{"compound": "BaSb2", "space_group": "P21/m", "method": "r²SCAN+rVV10", "calculated band gap [eV]": 0.00}
{"compound": "La3Co2Cu4", "space_group": "C2/m", "method": "r²SCAN", "states at the Fermi level [per eV per atom]": 0.74}
{"compound": "C20H18F8I2N4O2", "space_group": "P-1", "method": "r²SCAN+rVV10", "quadrupole coupling size (I) [MHz]": 2103, "highest NQR line (I) [MHz]": 631}
{"compound": "Mo3Cr3B4", "space_group": "Amm2", "method": "r²SCAN", "bulk modulus [GPa]": 253}